r²SCAN+rVV10 gives the SnCoY (100) surface [Pnma] (thickness t = 14.4 Å) a work function φ of 4.4 eV.

r2SCAN meta-GGA gives Ga2In2As3Sb [Cm] a shortest interatomic contact of 2.468 angstrom.

DFT (PBEsol) predicts that Zn3AuSr [I4mm] has a density of states within about 0.4 eV of the Fermi energy of 0.486 states/eV per atom.

r²SCAN+SOC gives GaRu2Sc3 [P4/mmm] a density of states within about 0.4 eV of the Fermi energy of 0.454 states/eV per atom.

r²SCAN+D3(BJ) predicts that ZrP2O6F2 [P-3] has an a-axis length of 5.460 angstrom and a c-axis lattice parameter of 5.703 angstrom.

r2SCAN meta-GGA predicts that Al6NiRu5 [P4/mmm] has an a-axis length of 2.979 angstrom and a c-axis lattice parameter of 17.63 angstrom.

r²SCAN+D3(BJ)-ATM+SOC predicts that the H_i⁰ defect in Al3W [C2/m] (32-atom simulation cell, W-rich chemical potentials) (remark: doubtful: it includes the strain energy of another functional's geometry) has an E_form of 0.5 eV.

r2SCAN meta-GGA predicts that a neutral Si vacancy (site 3 of 3) in a sheet of SiAs (36-atom cell, As-rich) has an E_form of 2.1 eV.

r2SCAN meta-GGA predicts that the Ni_Ti⁰ defect in NiWTi2 [P4/mmm] (supercell of 32 atoms) has a density of states within about 0.4 eV of the Fermi energy of 0.933 states/eV per atom.

r2SCAN meta-GGA predicts that the Va_Al⁰ defect in AlMn3B4 [Pmmm] (relative to the pure elements, supercell of 32 atoms) (remark: doubtful: the cell may not be fully relaxed) has an E_form of 2.4 eV.

DFT (PBEsol) gives Ga4Mg7 [P-6m2] a density of states within about 0.4 eV of the Fermi energy of 0.327 states/eV per atom.

HSE12s gives the (110) surface of PtCu2Al [F-43m] (4.2 Å film) (remark: doubtful: it includes the strain energy of another functional's geometry) a surface energy of 1.4 J/m2.

MACE-MPA-0 (machine-learned potential) gives the Ni_Mo defect in WC-type molybdenum monocarbide (substitution level 1/18) an energy of substitution of 2.3 eV.

DFT (PBEsol) predicts that the In3Te (110) surface [P4/mmm] (thickness t = 13.9 Å) has a surface energy of 0.4 J/m2.

r2SCAN meta-GGA predicts that the Va_Sc⁰ defect (site 1 of 2) in GaInScN3 [P3m1] (supercell of 36 atoms) has a mean outward relaxation of the nearest neighbours around the defect of 0.196 angstrom and a maximum host-atom displacement of 0.222 angstrom.

BEEF-vdW gives the Cu_Ni defect (site 4 of 4) in Ni4Pd3Fe4Mn3 [P4mm] (25% Cu-doped) a density of states within about 0.4 eV of the Fermi energy of 0.860 states/eV per atom, an electron spin polarization in an energy window around EF of -63.17 %, a net spin magnetic moment per cell of 25.69 μ_B and a largest atomic spin magnetic moment of 3.824 μ_B.